Sn2SeTe, freestanding sheet by DFT (LDA) → IP 4.32 eV
Ga2TeSe, sheet, +1% uniaxial strain along a shortest lattice vector by DFT-PBE (remark: doubtful) → IP 5.57 eV
indium(II) selenide, freestanding sheet by PBEsol+D3(BJ) → IP 6.07 eV
W2Se3Te, freestanding sheet, -2% in-plane biaxial strain by r2SCAN+rVV10 (remark: doubtful) → IP 5.35 eV
InS, sheet, +0.8% uniaxial strain in its plane, at right angles to a shortest lattice vector by DFT-PBE → IP 6.34 eV
Sb2Se2Te, freestanding sheet, +1.6% in-plane biaxial strain by DFT-PBEsol (remark: doubtful) → IP 5.51 eV
GeBi2Te4, sheet by DFT (r2SCAN) → IP 5.36 eV
CdMgCl4, sheet, +1.6% biaxial strain in its plane by hybrid DFT (HSE06) → IP 8.96 eV
InSbSe3, freestanding sheet by DFT (LDA) (remark: doubtful) → IP 5.89 eV
molybdenum(IV) sulfide, freestanding sheet by SCAN → IP 6.17 eV
tin(IV) sulfide, freestanding sheet by hybrid DFT (HSE06) → IP 6.84 eV
Sn2PtS4Se2, sheet, +1.6% biaxial strain in its plane by HSE06@PBE → IP 6.89 eV
WCrO6, sheet by revTPSS (remark: doubtful) → IP 8.96 eV
tin(II) selenide, freestanding sheet by DFT-PBE (remark: doubtful: the cell's symmetry or starting geometry may have kept it from a lower structure) → IP 4.43 eV
calcium dibromide, freestanding sheet by RPBE → IP 7.52 eV
cadmium(II) bromide, freestanding sheet, +0.75% in-plane biaxial strain by DFT-PBE → IP 7.33 eV